First-principles data

DD-PBE0 on HSE06 geometries predicts that S replacing O (SO) in rutile SnO2 (charge +1, spin 1/2, about C2v symmetry, nucleus: Sn with 6 O at 2.06 to 2.10 Å, 3.75 Å from the atom with the most spin, mean of 2 alike) (remark: this charge is never the stable one; the isotropic part lacks core polarization) has an isotropic ¹¹⁹Sn hyperfine coupling constant A_iso of 15.9 MHz and an anisotropic part (A∥ − a)/2 of the ¹¹⁹Sn hyperfine interaction of -0.30 MHz.